DFT results

EAM (force field) predicts that AlPtW5Ti (#25) has a mean atomic volume of 17 A^3/atom. DFT (PBEsol) predicts that Hg2Sn4Se2STe3 (#6) has a mean atomic volume of 30 A^3/atom.